With DFT (LDA), we obtain for a neutral H interstitial in K2HN3C3O3 [Cmcm] (24-atom cell) a M_tot per cell of 1 μ_B and a largest local spin magnetic moment μ_spin of 0.147 μ_B.
Calculations on Ag substituting for Rh (11-fold site) in ZrRh5Si [P4/mmm] (1 in 20) with DFT-r2SCAN yield an a of 3.967 Å, a unit-cell parameter c of 6.688 Å, a mean dopant–neighbour distance over the 2 closest atoms of 2.498 Å and a ΔV/V (per-atom volumes) of 0.777 %.
With DFT-PBEsol, we obtain for Zn₂Sn₂GeO₈ [C2/m, no. 12] a Voigt–Reuss–Hill shear modulus of 27.20 GPa, a VRH-averaged elastic modulus E of 69.42 GPa, a ν_VRH of 0.276, a v_L (polycrystal) of 3.975 km/s and a polycrystalline shear wave velocity of 2.212 km/s.
Calculations on Ge_P in CsGaP [Immm, no. 71] (1 in 10) with BEEF-vdW (remark: doubtful: it includes the strain energy of another functional's geometry) yield a substitution energy E_sub of 1.19 eV.